Calculated properties

uncovered (111) face of iridium, surface Ir atom (bonded to 9 Ir, and to O of the adsorbate; 0.1 Å above the adsorbate-free surface's top heavy atom) beside the adsorbed product of the step MoO2Cl* → MoO2* + Cl* (earlier: MoO2Cl2 dissociates at its bond to Cl), adsorbed at a surface density of 0.98 × 10¹⁴ per cm²
functional: r²SCAN ΔSCF on r²SCAN+rVV10 geometries
remark: its lab check passed, but had no case like this; the product may have lower forms
core-level Ir 4f7/2 binding energy (from the Fermi level, calibrated to one measured line): 60.72 eV
core-level Ir 4f7/2 binding-energy shift (relative to the substrate's own line): -0.09 eV
initial-state part of the Ir 4f7/2 shift (relative to the substrate's own line): -0.11 eV
final-state (screening) part of the Ir 4f7/2 shift (relative to the substrate's own line): 0.02 eV